Computed values

niobium silicide NbSi2 in P6222, hexagonal, Ag impurity, Δμ_i ≤ 0 and vacancy E_f ≥ 0 as the only bounds on the rich limits, no limits from other compounds by optB86b-vdW on r²SCAN geometries (remark: the same calculation in r2SCAN missed its lab check) -> activation energy for Si-vacancy-mediated diffusion at equilibrium under Nb-rich conditions, referenced to the most stable site 2.31 eV, Si-rich equilibrium activation enthalpy of diffusion via V_Si, with its most stable site as the zero of energy 3.11 eV